Calculated properties

Ti2Pt3Al (Cmmm); r2SCAN; elastic stiffness constant C44: 90.2 GPa; elastic stiffness constant C55: 96.5 GPa; elastic stiffness constant C66: 76.4 GPa
AgRhCl₄ (#12); r2SCAN+rVV10; electron effective mass me* along the b direction: 0.69 mₑ; electron mass parallel to the a-axis: 3.5 mₑ
dibenzotetrathiafulvalene (#9); r2SCAN+rVV10; ΔE_hull: 199 meV atom⁻¹; cohesive energy: 5.24 eV atom⁻¹; theoretical density: 1.65 g/cm3
CrNi2Ir (I-4m2); r2SCAN; L* value: 84; CIE a*: 0.00; b* (CIELAB color): 3; chroma C*: 3